Q: What does GW (G0W0@PBE) give for ScBN2 (space group P3m1)?
A: The calculated band gap is 2.91 eV.

Task: estimate the HSE06@PBE result for AlGaN2 (space group P3m1) (superlattice with 3/3 periodicity).
Answer: calculated band gap 3.71 eV

Task: estimate the PBE+D3(BJ) result for HfSeS (space group P-3m1) (superlattice with 2/2 periodicity).
Answer: calculated band gap 0.15 eV

Task: estimate the PBE+D3(BJ) result for a nanosheet of BiSbSe2Te (parallel bilayer, Se-on-Se stacking).
Answer: calculated band gap 0.72 eV

Q: What does PBE+D3 give for a nanosheet of BeSiCS (double layer, interlayer rotation 180°, S at the C top site)?
A: The calculated band gap is 0.00 eV.

Experiment gives SrS (Fm-3m) a band gap of 4.1 eV (298 K).
Q: What does HSE06@PBE give for rock-salt SrS (space group Fm-3m)?
A: The calculated band gap is 3.57 eV.

Task: estimate the rev-vdW-DF2 result for a nanosheet of PbCl2 (bilayer, parallel stacking, Cl over Pb).
Answer: calculated band gap 2.99 eV

Q: What does GW (G0W0@PBE) give for SnGe3S2TeSe (space group Pm) (superlattice with 1/1 periodicity)?
A: The calculated band gap is 0.56 eV.

Q: What does HSE06@PBE give for a sheet of Bi2Te3 (two layers, parallel, Te over Te)?
A: The calculated band gap is 1.21 eV.

Q: What does optB88-vdW give for Pb2Sn2S2TeSe (space group Pm) (superlattice with 1/1 periodicity)?
A: The calculated band gap is 0.34 eV.

Q: What does PBE+D3(BJ) give for In3GaTeSeS2 (space group P3m1) (3 + 3 superlattice) (remark: doubtful: the gap is so narrow that the bands may be crossed or inverted)?
A: The calculated band gap is 0.10 eV.

Task: estimate the hybrid DFT (HSE06) result for a sheet of GeC.
Answer: calculated band gap 2.91 eV